Simulation summary

C (Fd-3m), V on C's site, charge -1, 2 unpaired electrons | r²SCAN | V–C distance to the 4 nearest C neighbors 1.82 Å | V–C stretching force constant for the 4 nearest C neighbors 28.5 eV/Å²
4H-SiC (#186), vanadium on the Si site, polytype 4H, cubic (k) Si lattice site, charge state q = +1 | PBEsol (remark: from a small supercell, whose images affect the defect strongly) | V–C distance to the 3 nearest C neighbors 1.92 Å | V–C stretching force constant for the 3 nearest C neighbors 12.8 eV/Å² | separation between vanadium and its 4th closest neighboring carbon atom 1.93 Å | V–C stretching force constant for the 4th nearest C atom 11.9 eV/Å²